At the r2SCAN level, TaS2Br2 [C2/m] shows a bulk modulus of 18 GPa.

According to r2SCAN, the (20-1) surface of Ru2O5 [C2/c] has a surface energy of 1.09 J/m2.

At the LDA level, Ti13Se12S14 [P-3m1] shows a bulk modulus of 52 GPa.

According to r2SCAN, Mn2Co3Si8 [P4/mmm] has a net magnetic moment of 0.00 μB/atom.

At the r2SCAN level, PtIn [P2_13] (spin-unpolarized) shows a volume of 18.0 Å³/atom.

According to r2SCAN+rVV10, Hg2CdTe2Se [Cmc2_1] has a density of 7.20 g/cm³, an energy above competing phases of 36 meV/atom and a cohesive energy of 2.07 eV/atom.

According to r2SCAN+rVV10, the neutral point defect Va_Mn in Mg2MnN2 [C2/m] (Mn-rich conditions) has a formation energy of 3.48 eV.

According to r2SCAN+rVV10, CdAl3SnAs5 [P2_1] has a shear modulus of 36 GPa and a Young's modulus of 92 GPa.

At the r2SCAN level, L12 Pt3Sn [Pm-3m] shows a shear modulus of 64 GPa and a Young's modulus of 176 GPa.

At the r2SCAN level, Ge2(CN2)N2 [Pbca] shows a volume of 14.6 Å³/atom.

At the r2SCAN level, the (211) surface of ScNi [Pnma] (no spin) shows a surface energy of 1.56 J/m2.

At the r2SCAN level, the (011) surface plane of SrCo2O4 [Pnma] (spin-unpolarized) shows an ionization energy of 3.53 eV.

At the r2SCAN level, KCuZrTeSe2 [P2_1/m] (remark: another defect is cheaper) shows an energy of the cheapest swap of two unlike atoms of 2.09 eV.

According to r2SCAN, Ti4C3N [Pm-3m] has a net magnetic moment of 0.00 μB/atom.

According to r2SCAN, the (111) surface of TiZnGa2 [P42/mmc] has a work function of 4.26 eV.

According to r2SCAN, Ag2Mg2O3 [R-3m] (face: (0 0 1)) has a mean surface energy of the equilibrium shape of 0.95 J/m², a share of the equilibrium shape on its main form of face of 85 %, a flatness of the equilibrium shape of 1, an elongation of the equilibrium shape of 1.05, a sphericity of the equilibrium shape of 0.84 and a formation energy of a 5 nm particle of -1.601 eV per atom.

At the DD-r2SCANH level, MgAl3C2N [P6_3/mmc] shows a computed band gap of 3.45 eV.

According to r2SCAN, YGe4 [P-3m1] has a bulk modulus of 74 GPa.

At the r2SCAN+U level, CaCo3As8O16 [P-4b2] shows a volume of 14.9 Å³/atom.

According to r2SCAN+rVV10, Zn4In3Al3Sb2N12 [P1] has a shear modulus of 77 GPa and a Young's modulus of 201 GPa.

At the r2SCAN+rVV10 level, AgGaS2 [Pna21] shows a density of 4.72 g/cm³, an energy above competing phases of -58 meV/atom and a cohesive energy of 3.71 eV/atom. Measurements on AgGaS2 (chalcopyrite, I-42d) find a density of 4.72 g/cm³ (X-ray).

At the r2SCAN level, the point defect He_i in Nb2Ru3Ge2 [R3m] shows a binding energy of one added He atom of -1.40 eV, a volume that one added He atom takes up of 2.6 Å³ and a change of the cell's net moment with one He atom added of 0.00 μB.

At the G₀W₀@r2SCAN level, RuOs3P8 [P2/m] (start: r²SCAN) shows a least direct gap by G0W0 from r2SCAN of 1.42 eV and an excess of the least direct gap over the band gap by G0W0 from r2SCAN of 0.33 eV.

At the r2SCAN level, Sr3SnSeS3 [Pm-3m] shows a computed band gap of 0.80 eV.